Calculations on tetragonal ordered InSb₀.₅As₀.₅ (space group P-4m2) with r²SCAN+D3(BJ) (remark: doubtful: it includes the strain energy of another functional's geometry) yield an energy relative to the composition-weighted average of InSb and InAs in their F-43m forms of 24.39 meV/atom.
With GGA-PBEsol, we obtain for cubic ordered InSb₀.₇₅As₀.₂₅ (space group P-43m) an energy relative to the composition-weighted average of InSb and InAs in their F-43m forms of 14.84 meV/atom.